Simulation summary

r²SCAN molecular dynamics predicts that the recoil ejection of SiH2 from the surface of H-terminated Si(110) with an additional 1.6 H per nm² (T = 0 K, supercell area 1.25 nm², one trajectory following a 6.839 eV outward normal recoil of the whole SiH2 species, with its Si atom 1.30 Å deeper than the topmost atom and 2 Si–Si bonds to the surface) has a largest displacement in the slab (as the SiH2 comes clear) of 0.60 Å.